Calculations on BaYCu10 intermetallic (Pmmm) with DFT (r2SCAN) yield a bare plasma frequency ω_pl of 4.66 eV, a square root of the mean-square Fermi velocity of 5.32 ×10⁵ m/s, a ρ_0λ product of 13.4 ×10⁻¹⁶ Ω m², a lowest free-carrier plasma energy of 3.59 eV, a Drude plasma energy (maximum over directions) of 6.15 eV and a resistivity × MFP along the best axis of 8.58 ×10⁻¹⁶ Ω m².
With DFT (r2SCAN), we obtain for Fe2SbTe3 (Pm) a bare plasma frequency ω_pl of 0.72 eV, a square root of the mean-square Fermi velocity of 2.13 ×10⁵ m/s, a ρ_0λ product of 233 ×10⁻¹⁶ Ω m², a lowest free-carrier plasma energy of 0.48 eV, a Drude plasma energy (maximum over directions) of 0.82 eV and a resistivity × MFP along the best axis of 167 ×10⁻¹⁶ Ω m².
With DFT (r2SCAN), we obtain for YAuGa (P63/mmc) a bare plasma frequency ω_pl of 5.36 eV, a square root of the mean-square Fermi velocity of 7.46 ×10⁵ m/s, a ρ_0λ product of 13.3 ×10⁻¹⁶ Ω m², a lowest free-carrier plasma energy of 4.40 eV, a Drude plasma energy (maximum over directions) of 6.88 eV and a resistivity × MFP along the best axis of 7.97 ×10⁻¹⁶ Ω m².
With DFT (r2SCAN), we obtain for Ca2SnGe (calcium tin germanide) (P2_1/m) a bare plasma frequency ω_pl of 2.93 eV, a square root of the mean-square Fermi velocity of 4.90 ×10⁵ m/s, a ρ_0λ product of 30.9 ×10⁻¹⁶ Ω m², a lowest free-carrier plasma energy of 2.24 eV, a Drude plasma energy (maximum over directions) of 3.25 eV and a resistivity × MFP along the best axis of 23.9 ×10⁻¹⁶ Ω m².
Calculations on Mg2CoNiAs2 (magnesium cobalt nickel arsenide) (Ibam) with DFT (r2SCAN) yield a bare plasma frequency ω_pl of 2.48 eV, a square root of the mean-square Fermi velocity of 2.76 ×10⁵ m/s, a ρ_0λ product of 24.1 ×10⁻¹⁶ Ω m², a lowest free-carrier plasma energy of 2.02 eV, a Drude plasma energy (maximum over directions) of 2.86 eV and a resistivity × MFP along the best axis of 18.2 ×10⁻¹⁶ Ω m².
Calculations on BaCa2Ag6 intermetallic (P6/mmm) with DFT (r2SCAN) yield a bare plasma frequency ω_pl of 4.51 eV, a square root of the mean-square Fermi velocity of 7.70 ×10⁵ m/s, a ρ_0λ product of 19.7 ×10⁻¹⁶ Ω m², a lowest free-carrier plasma energy of 3.95 eV, a Drude plasma energy (maximum over directions) of 4.77 eV and a resistivity × MFP along the best axis of 17.8 ×10⁻¹⁶ Ω m².
With DFT (r2SCAN), we obtain for Fe2Co3Ge (P-3m1) a bare plasma frequency ω_pl of 5.26 eV, a square root of the mean-square Fermi velocity of 7.71 ×10⁵ m/s, a ρ_0λ product of 15.3 ×10⁻¹⁶ Ω m², a lowest free-carrier plasma energy of 4.79 eV, a Drude plasma energy (maximum over directions) of 5.48 eV and a resistivity × MFP along the best axis of 13.7 ×10⁻¹⁶ Ω m².
Calculations on Sr3Bi2V3O14 (P-1) with DFT (r2SCAN) yield a bare plasma frequency ω_pl of 0.94 eV, a square root of the mean-square Fermi velocity of 1.56 ×10⁵ m/s, a ρ_0λ product of 88.4 ×10⁻¹⁶ Ω m², a lowest free-carrier plasma energy of 0.13 eV, a Drude plasma energy (maximum over directions) of 1.62 eV and a resistivity × MFP along the best axis of 30.2 ×10⁻¹⁶ Ω m².
Calculations on CaLa2Se3 (calcium lanthanum selenide) (Immm) with r²SCAN+rVV10 yield a bare plasma frequency ω_pl of 4.13 eV, a square root of the mean-square Fermi velocity of 6.40 ×10⁵ m/s, a ρ_0λ product of 19.0 ×10⁻¹⁶ Ω m², a lowest free-carrier plasma energy of 3.23 eV, a Drude plasma energy (maximum over directions) of 4.63 eV and a resistivity × MFP along the best axis of 16.1 ×10⁻¹⁶ Ω m².
With DFT (r2SCAN), we obtain for Sc3Pd12Sb (scandium palladium antimonide) (P4/mmm) a bare plasma frequency ω_pl of 3.12 eV, a square root of the mean-square Fermi velocity of 3.98 ×10⁵ m/s, a ρ_0λ product of 23.5 ×10⁻¹⁶ Ω m², a lowest free-carrier plasma energy of 2.55 eV, a Drude plasma energy (maximum over directions) of 3.37 eV and a resistivity × MFP along the best axis of 21.1 ×10⁻¹⁶ Ω m².
With DFT (r2SCAN), we obtain for La5Rh2In2 intermetallic (Cmce) a bare plasma frequency ω_pl of 2.12 eV, a square root of the mean-square Fermi velocity of 2.64 ×10⁵ m/s, a ρ_0λ product of 30.6 ×10⁻¹⁶ Ω m², a lowest free-carrier plasma energy of 1.88 eV, a Drude plasma energy (maximum over directions) of 2.52 eV and a resistivity × MFP along the best axis of 22.0 ×10⁻¹⁶ Ω m².
With DFT (r2SCAN), we obtain for Ti2CuZn intermetallic (Fm-3m) a bare plasma frequency ω_pl of 3.90 eV, a square root of the mean-square Fermi velocity of 3.25 ×10⁵ m/s, a ρ_0λ product of 11.7 ×10⁻¹⁶ Ω m² and a degree of spin polarization of the current of -32 %.
Calculations on La2EuSi2 (lanthanum europium silicide) (P4/mbm) with DFT (r2SCAN) yield a bare plasma frequency ω_pl of 1.77 eV, a square root of the mean-square Fermi velocity of 2.25 ×10⁵ m/s, a ρ_0λ product of 37.9 ×10⁻¹⁶ Ω m², a lowest free-carrier plasma energy of 1.76 eV, a Drude plasma energy (maximum over directions) of 1.79 eV and a resistivity × MFP along the best axis of 37.9 ×10⁻¹⁶ Ω m².
With DFT (r2SCAN), we obtain for Ti4Ta2Ge5 (titanium tantalum germanide) (Ibam) a bare plasma frequency ω_pl of 1.57 eV, a square root of the mean-square Fermi velocity of 1.85 ×10⁵ m/s, a ρ_0λ product of 41.3 ×10⁻¹⁶ Ω m², a lowest free-carrier plasma energy of 1.25 eV, a Drude plasma energy (maximum over directions) of 1.72 eV and a resistivity × MFP along the best axis of 35.6 ×10⁻¹⁶ Ω m².
Calculations on V6W5Al intermetallic (Cmmm) with DFT (r2SCAN) yield a bare plasma frequency ω_pl of 3.78 eV, a square root of the mean-square Fermi velocity of 2.86 ×10⁵ m/s, a ρ_0λ product of 11.1 ×10⁻¹⁶ Ω m², a lowest free-carrier plasma energy of 3.11 eV, a Drude plasma energy (maximum over directions) of 4.29 eV and a resistivity × MFP along the best axis of 9.38 ×10⁻¹⁶ Ω m².
Calculations on Ti2SnN (titanium tin nitride) (R3m) with DFT (r2SCAN) yield a bare plasma frequency ω_pl of 4.50 eV, a square root of the mean-square Fermi velocity of 4.55 ×10⁵ m/s, a ρ_0λ product of 12.6 ×10⁻¹⁶ Ω m², a lowest free-carrier plasma energy of 2.61 eV, a Drude plasma energy (maximum over directions) of 5.20 eV and a resistivity × MFP along the best axis of 9.71 ×10⁻¹⁶ Ω m².